Simulation summary

the reaction Ru(Me-amd)2(CO)2* → Ru(Me-amd)2(CO)* + CO* on Ru(0001) precovered with 3.8 NH per nm² (1.59 nm² cell, Me-amd: N,N'-dimethylacetamidinate) was studied in harmonic transition-state theory on rev-vdW-DF2 (remark: this method missed its lab check on clean surfaces' barriers; may be too fast, as any rise to the separated fragments isn't counted), where its log10 of the forward rate constant in s⁻¹ (200 °C) equals 9.8, its log10 of the forward rate constant in s⁻¹ (300 °C) equals 10.5, its log10 of the forward rate constant in s⁻¹ (400 °C) equals 10.9 and its log10 of the reaction probability per collision from the gas (300 °C, if the layer doesn't block it) equals 0.0.
Within r2SCAN+rVV10, a substrate-free HfO2 film with a thickness of 6 cation layers, cut parallel to the (010) plane of the polar Pca21 crystal (polar axis c, 2×1 cell, bare, doped with 1 La for Hf and 1 interstitial H per 53 Å² cell, dopants in the outermost cation layer at the face with the higher vacuum level before doping) (remark: not checked against measurements) is found to have a mean change on doping in the bond vectors of cation layer 1 (counted from the face with the higher vacuum level before doping) of 0.32 Å, a mean change on doping in the bond vectors of cation layer 2 (counted from the face with the higher vacuum level before doping) of 0.21 Å, a mean change on doping in the bond vectors of cation layer 3 (counted from the face with the higher vacuum level before doping) of 0.08 Å, a mean change on doping in the bond vectors of cation layer 4 (counted from the face with the higher vacuum level before doping) of 0.02 Å, a mean change on doping in the bond vectors of cation layer 5 (counted from the face with the higher vacuum level before doping) of 0.01 Å and a mean change on doping in the bond vectors of cation layer 6 (counted from the face with the higher vacuum level before doping) of 0.00 Å.